Y6BSe3S2 [C2/m] was studied in r2SCAN, where its ΔH_f equals -1.94 eV/atom.